a-SiO2 with a surface OH coverage of 4.1 per nm², reaction O-H* + MoF6 → O-MoF5* + HF at a full inhibitor layer of (dimethylamino)trimethylsilane (bound by SiMe3(NMe2) + H* → SiC3H9* + C2H7N; 2.8 per nm²), less one molecule per cell,, in-plane cell area 1.45 nm², pressure of the gas 10 Pa; transition-state theory on HSE06-D3(BJ)//r²SCAN+rVV10 (remark: not checked against measurements; one patch of a glass that a learned potential made; the slab has a lower form; with estimated vibrations); base-10 logarithm of the per-site net rate in s⁻¹ at 250 °C, assuming no competing reactions: -7.0; base-10 logarithm of the per-site net rate in s⁻¹ at 400 °C, assuming no competing reactions: -5.5; base-10 logarithm of the per-site net rate in s⁻¹ at 550 °C, assuming no competing reactions: -4.5
clean (0001) facet of Ru, reaction Hf(NMe2)4 → C8H23HfN4* + H* (by C-H scission; Hf(NMe2)4 = tetrakis(dimethylamido)hafnium) at a full inhibitor layer of iodoethane (bound by EtI → C2H4* + I* + ½ H2; 2.5 per nm²), less one molecule per cell,, in-plane cell area 1.57 nm², pressure of the gas 10 Pa; transition-state theory on optB88-vdW//r²SCAN+rVV10 (remark: not checked against measurements; assumes that the H is carried off; no path to this product was searched; the inhibitors move aside, over an unknown barrier; with estimated vibrations); base-10 logarithm of the per-site net rate in s⁻¹ at 150 °C, assuming no competing reactions: 1.6; base-10 logarithm of the per-site net rate in s⁻¹ at 250 °C, assuming no competing reactions: 0.0; base-10 logarithm of the per-site net rate in s⁻¹ at 350 °C, assuming no competing reactions: -1.0
amorphous Si3N4 with 4.3 NH2 and 4.3 NH per nm², reaction N-H* + MoO2Cl2 → N-MoO2Cl* + HCl at a full inhibitor layer of 1,2-ethanedithiol (bound by ethanedithiol + NH2* → C2H5S2* + NH3; 3.4 per nm²), 1.16 nm² cell, gas at 10 Pa; transition-state theory on rev-vdW-DF2//r²SCAN+rVV10 (remark: not checked against measurements; its edge-sharing tetrahedra may be unusually reactive; one patch of a glass that a learned potential made; the reference layer relaxed to a lower form; the slab has a lower form; with estimated vibrations); base-10 logarithm of the per-site net rate in s⁻¹ at 250 °C, assuming no competing reactions: -8.5; base-10 logarithm of the per-site net rate in s⁻¹ at 400 °C, assuming no competing reactions: -6.8; base-10 logarithm of the per-site net rate in s⁻¹ at 550 °C, assuming no competing reactions: -5.6
a-HfO2 with a surface OH coverage of 6.7 per nm², reaction [C6H5S]* + HfCl4 → Cl* + [C6H5S]HfCl3 at a full inhibitor layer of benzenethiol (bound by PhSH + OH* → C6H5S* + H2O; 4.2 per nm²), less one molecule per cell,, in-plane cell area 1.19 nm², pressure of the gas 10 Pa; transition-state theory on HSE06-D3(BJ)//r²SCAN+rVV10 (remark: not checked against measurements; from a constrained structure, not a true saddle; in the adsorbed product the ligand only bridges to the surface; one patch of a glass that a learned potential made; the products lie above the transition state; with estimated vibrations); base-10 logarithm of the per-site net rate in s⁻¹ at 150 °C, assuming no competing reactions: -0.4; base-10 logarithm of the per-site net rate in s⁻¹ at 250 °C, assuming no competing reactions: 3.0; base-10 logarithm of the per-site net rate in s⁻¹ at 350 °C, assuming no competing reactions: 3.4
clean (110) facet of W, reaction HfCl4 → HfCl3* + Cl* at a full inhibitor layer of trimethoxy(propyl)silane (bound by Si(nPr)(OMe)3 → SiC5H13O2* + CH2O* + ½ H2; 2.0 per nm²), in-plane cell area 1.48 nm², pressure of the gas 10 Pa; transition-state theory on optB88-vdW//r²SCAN+rVV10 (remark: not checked against measurements; a lower path may exist; from a constrained structure, not a true saddle; the inhibitors move aside, over an unknown barrier; the product can fall back, so it assumes a further step that takes 1 s; the top may be a constrained point on the way into the layer; with estimated vibrations); base-10 logarithm of the per-site net rate in s⁻¹ at 150 °C, assuming no competing reactions: -7.7; base-10 logarithm of the per-site net rate in s⁻¹ at 250 °C, assuming no competing reactions: -6.2; base-10 logarithm of the per-site net rate in s⁻¹ at 350 °C, assuming no competing reactions: -5.3
bare TiN(100), reaction Mo(NMe2)4 → C8H23MoN4* + H* (by C-H scission, on the surface's metal atoms; Mo(NMe2)4 = tetrakis(dimethylamido)molybdenum) at a full inhibitor layer of acetylacetone (enol) (bound by Hacac → C5H7O2* + ½ H2; 3.4 per nm²), 1.78 nm² cell, gas at 10 Pa; transition-state theory on optB88-vdW//r²SCAN+rVV10 (remark: not checked against measurements; from a constrained structure, not a true saddle; its electronic state is in doubt; the final products' energy is unknown; with estimated vibrations); base-10 logarithm of the per-site net rate in s⁻¹ at 150 °C, assuming no competing reactions: -40.7; base-10 logarithm of the per-site net rate in s⁻¹ at 250 °C, assuming no competing reactions: -34.2; base-10 logarithm of the per-site net rate in s⁻¹ at 350 °C, assuming no competing reactions: -29.8
clean (111) facet of Cu, reaction MoO2Cl2 → MoO2Cl* + Cl* at a full inhibitor layer of acetic acid (bound by AcOH → C2H3O2* + ½ H2; 6.7 per nm²), in-plane cell area 1.48 nm², pressure of the gas 10 Pa; transition-state theory on optB88-vdW//r²SCAN+rVV10 (remark: not checked against measurements; from a constrained structure, not a true saddle; the inhibitors move aside, over an unknown barrier; the product can fall back, so it assumes a further step that takes 1 s; the top may be a constrained point on the way into the layer; with estimated vibrations); base-10 logarithm of the per-site net rate in s⁻¹ at 250 °C, assuming no competing reactions: -6.0; base-10 logarithm of the per-site net rate in s⁻¹ at 400 °C, assuming no competing reactions: -7.5; base-10 logarithm of the per-site net rate in s⁻¹ at 550 °C, assuming no competing reactions: -8.5
clean (110) facet of Mo, reaction [C5H7O2]* + Hf(NMe2)4 → NMe2* + [C5H7O2]Hf(NMe2)3* (Hf(NMe2)4 = tetrakis(dimethylamido)hafnium) at a full inhibitor layer of acetylacetone (enol) (bound by Hacac → C5H7O2* + ½ H2; 3.3 per nm²), in-plane cell area 1.54 nm², pressure of the gas 10 Pa; transition-state theory on r²SCAN+rVV10 (remark: not checked against measurements; a higher saddle may lie on the way; an unconfirmed saddle; the product can fall back, so it assumes a further step that takes 1 s; with estimated vibrations); base-10 logarithm of the per-site net rate in s⁻¹ at 150 °C, assuming no competing reactions: -32.7; base-10 logarithm of the per-site net rate in s⁻¹ at 250 °C, assuming no competing reactions: -30.1; base-10 logarithm of the per-site net rate in s⁻¹ at 350 °C, assuming no competing reactions: -28.3